Computed values

Calculations on Hf6MnAl2 (P-62m) with r2SCAN yield a log moment slope with log volume of 4.25 and a hydrostatic bulk modulus of 104 GPa.
Calculations on tetragonal CrCoRh<sub>2</sub> (I4/mmm) with r2SCAN yield a log moment slope with log volume of 1.18 and a hydrostatic bulk modulus of 192 GPa.
With r2SCAN, we obtain for tetragonal ScVGe (I4/mmm) a log moment slope with log volume of 1.41 and a hydrostatic bulk modulus of 95.3 GPa.
With r2SCAN, we obtain for tetragonal MgTi<sub>2</sub>Co<sub>3</sub> (P4/mmm) a log moment slope with log volume of 2.48 and a hydrostatic bulk modulus of 112 GPa.
Calculations on monoclinic BaGaN (C2/m) with r2SCAN yield a log moment slope with log volume of 1.04 and a hydrostatic bulk modulus of 46.8 GPa.
With r2SCAN, we obtain for MnRh5Al4 (P4/mmm) a log moment slope with log volume of 0.25 and a hydrostatic bulk modulus of 204 GPa.
Calculations on tetragonal SrLa<sub>5</sub>In<sub>4</sub> (P4/mmm) with r2SCAN yield a log moment slope with log volume of 0.02 and a hydrostatic bulk modulus of 34.9 GPa.
Calculations on orthorhombic Fe<sub>2</sub>Ni<sub>3</sub>Rh (Cmmm) with r2SCAN yield a log moment slope with log volume of 0.69 and a hydrostatic bulk modulus of 201 GPa.